Compound  Space group  System  Method  Remark  Isotropic HFCC of ²⁹Si [MHz]  Anisotropic ²⁹Si hyperfine constant b (A∥ = a + 2b) [MHz]
diamond cubic Si  Fd-3m  Sn on Si's site next to interstitial Co, charge +1, spin 1, about C2v symmetry, nucleus: Si with 3 Si at 2.34 to 2.37 Å, 1 Co at 2.49 Å and 1 Sn at 2.57 Å, 2.49 Å from the atom with the most spin, mean of 2 alike  DD-PBE0 on HSE06 geometries  the isotropic part lacks core polarization  -6.29  1.68
4H-SiC  -  interstitial rhodium, 4H polytype, charge +2, spin 1/2, about Cs symmetry, nucleus: Si with 4 C at 1.87 to 1.89 Å, 3.74 Å from the atom with the most spin  HSE06  the isotropic part lacks core polarization  -19.2  -2.09
zinc-blende SiGe  -  substitutional cobalt impurity at the silicon site, an ordered alloy, charge -1, spin 1, about Cs symmetry, nucleus: Si with 4 Ge at 2.39 to 2.41 Å, 3.93 Å from the atom with the most spin, mean of 4 alike  HSE06  the isotropic part lacks core polarization  -9.41  -1.06
β-Si3N4  P63/m  silicon antisite on the nitrogen site next to a silicon antisite on the nitrogen site, charge -1, spin 1/2, on the N site with 3 Si at a mean 1.73 Å and the N site with 3 Si at a mean 1.73 Å, about C1 symmetry, nucleus: Si with 3 N at 1.75 to 1.81 Å and 1 Si at 2.17 Å, with the most spin  HSE06  this charge is never the stable one; the isotropic part lacks core polarization  -85.0  -18.6
zircon-type HfSiO4  -  substitutional phosphorus impurity at the silicon site next to interstitial hydrogen, charge -1, spin 1/2, about C1 symmetry, nucleus: Si with 4 O at 1.63 to 1.64 Å, 3.32 Å from the atom with the most spin  r²SCAN on HSE06 geometries  this charge is never the stable one; the isotropic part lacks core polarization  0.51  -1.10
α-quartz SiO2  P3221  substitutional carbon impurity at the silicon site next to a substitutional sulfur impurity at the oxygen site, charge -1, spin 1/2, about C1 symmetry, nucleus: Si with 4 O at 1.60 to 1.62 Å, 2.71 Å from the atom with the most spin  HSE06  a lower, rearranged state exists; the isotropic part lacks core polarization  -8.92  -1.89